[PBEsol on HSE06 geometries] rutile GeO2 [P42/mnm], Ag on Ge's site, charge -1, spin 1, about D2h symmetry, nucleus: Ge with 6 O at 1.82 to 1.93 Å, 2.91 Å from the atom with the most spin, mean of 2 alike: C_Q(⁷³Ge) = -27.0 MHz, Voronoi spin population of the atom = 0.000 electrons